formula	system	theory	remark	nearest-neighbor P-Ti distance (shortest) [Å]	nearest-neighbor P-Si distance (shortest) [Å]	net Bader charge of the P solute atom [e]	grain boundary expansion relative to the clean boundary, measured along the boundary normal [Å]
P occupying Si sites at the (101) twin plane in C54 TiSi$_{2}$	1.24 solute atoms per nm², axes named a < b < c	DFT (r2SCAN)	the solute's site lies off the boundary plane	2.48	2.53	-1.21	0.00